First-principles data

Task: estimate the r2SCAN meta-GGA result for WMo in Imma.
Answer: reflectance at 450 nm 55 %, reflectance at 550 nm 58 %, reflectance at 633 nm 57 % and reflectance at 650 nm 56 %

Task: estimate the r²SCAN with spin–orbit coupling result for cesium magnesium chloride (Cs₃Mg₂Cl₇) in I4/mmm.
Answer: spin-orbit-induced spin splitting in the valence band 0.00 meV, VB spin-splitting coefficient α 0.00 eV Å, conduction-electron spin splitting 0.00 meV and conduction-band spin-splitting constant α 0.00 eV Å